Simulation summary

formula	case	theory	remark	result
gaseous Ga(hfac)	name: (hexafluoroacetylacetonato)gallium	r²SCAN-D4//ωB97X-D3(BJ)	not checked against measurements	vertical ionization energy 9.58 eV; adiabatic ionisation energy 8.91 eV; EA_v 1.30 eV; electron affinity E(optimized neutral) − E(optimized anion) 1.96 eV; negative-ion vertical detachment energy 2.35 eV
gaseous WClBr	name: bromochlorotungsten	B2GP-PLYP-D3(BJ)//ωB97X-D3(BJ)	not checked against measurements; a ground state's spin is unsure	vertical ionization energy 8.05 eV; adiabatic ionisation energy 7.83 eV; EA_v 1.81 eV
gaseous MgS	name: magnesium monosulfide	B2GP-PLYP-D3(BJ)//ωB97X-D3(BJ)	not checked against measurements	vertical ionization energy 7.76 eV; adiabatic ionisation energy 7.66 eV; EA_v 1.95 eV; electron affinity E(optimized neutral) − E(optimized anion) 2.02 eV; negative-ion vertical detachment energy 2.03 eV
gaseous MgCl(NMe2)	name: chloro(dimethylamido)magnesium	CCSD(T)//ωB97X-D3(BJ)	not checked against measurements	vertical ionization energy 7.93 eV; adiabatic ionisation energy 7.67 eV; EA_v 0.15 eV; electron affinity E(optimized neutral) − E(optimized anion) 0.78 eV; negative-ion vertical detachment energy 1.48 eV
gaseous MoF4Cl	name: chlorotetrafluoromolybdenum	PBE0-D3(BJ)//ωB97X-D3(BJ)	not checked against measurements	vertical ionization energy 10.09 eV; adiabatic ionisation energy 9.76 eV; EA_v 2.60 eV; electron affinity E(optimized neutral) − E(optimized anion) 3.50 eV; negative-ion vertical detachment energy 4.04 eV
gaseous CH2FCF2	name: 1,1,2-trifluoroethyl radical	r²SCAN-D4//ωB97X-D3(BJ)	not checked against measurements	vertical ionization energy 9.77 eV; EA_v 0.08 eV; EA_ad (anion is a loosely bound fragment complex) 2.01 eV; negative-ion vertical detachment energy (ion made up of loosely held fragments) 4.06 eV
gaseous HfCl2Br	name: bromodichlorohafnium	CCSD(T)//ωB97X-D3(BJ)	not checked against measurements	vertical ionization energy 7.93 eV; adiabatic ionisation energy 7.73 eV; EA_v 1.41 eV; electron affinity E(optimized neutral) − E(optimized anion) 1.46 eV; negative-ion vertical detachment energy 1.54 eV
gaseous CoS2	name: cobalt disulfide	CCSD(T)//ωB97X-D3(BJ)	not checked against measurements; a ground state's spin is unsure	vertical ionization energy 9.14 eV; adiabatic ionization energy (rearranged cation) 7.16 eV; EA_v 3.56 eV; electron affinity E(optimized neutral) − E(optimized anion) 3.64 eV; negative-ion vertical detachment energy 3.68 eV
gaseous H2NO	name: aminoxyl radical	B2GP-PLYP-D3(BJ)//ωB97X-D3(BJ)	not checked against measurements	vertical ionization energy 9.54 eV; adiabatic ionisation energy 9.19 eV; electron affinity E(optimized neutral) − E(optimized anion) 0.10 eV; negative-ion vertical detachment energy 0.71 eV
gaseous Ta(SH)4	name: tetrakis(sulfanyl)tantalum	B2GP-PLYP-D3(BJ)//ωB97X-D3(BJ)	not checked against measurements	vertical ionization energy 7.17 eV; adiabatic ionisation energy 6.70 eV
gaseous MoCp(OH)2	name: (cyclopentadienyl)dihydroxomolybdenum	PBE0-D3(BJ)//ωB97X-D3(BJ)	not checked against measurements; a ground state's spin is unsure	vertical ionization energy 6.28 eV; adiabatic ionisation energy 6.24 eV; EA_v 0.04 eV; electron affinity E(optimized neutral) − E(optimized anion) 0.81 eV
gaseous HfEt(NMe2)2	name: bis(dimethylamido)(ethyl)hafnium	B2GP-PLYP-D3(BJ)//ωB97X-D3(BJ)	not checked against measurements	vertical ionization energy 5.66 eV; adiabatic ionization energy (rearranged cation) 5.23 eV; EA_v 0.25 eV
gaseous WMe3	name: trimethyltungsten	r²SCAN-D4//ωB97X-D3(BJ)	not checked against measurements	vertical ionization energy 7.10 eV; EA_v 0.20 eV; electron affinity E(optimized neutral) − E(optimized anion) 0.24 eV; negative-ion vertical detachment energy 0.23 eV
gaseous EtSH	name: ethanethiol	B2GP-PLYP-D3(BJ)//ωB97X-D3(BJ)	-	vertical ionization energy 9.20 eV; adiabatic ionisation energy 9.12 eV
gaseous InH3(NHMe2)	name: (dimethylamine)trihydridoindium	ωB97M-V//ωB97X-D3(BJ)	not checked against measurements	vertical ionization energy 9.57 eV; adiabatic IP (cation fragments into a weakly bound complex) 7.51 eV
gaseous GaMe3(OMe2)	name: (dimethyl ether)trimethylgallium	PBE0-D3(BJ)//ωB97X-D3(BJ)	not checked against measurements	vertical ionization energy 8.64 eV; adiabatic ionisation energy 7.64 eV